According to GGA-PBEsol, trigonal Ti4Al2CN (P-3m1, no. 164) (under biaxial strain of +2.25% in the (0001) plane) has an average DOS within approximately ±0.2 eV of the Fermi level of 0.410 states/eV per atom, a total energy per atom referenced to zero strain of 12.36 meV per atom and an average in-plane stress (tensile positive) of 6.628 GPa.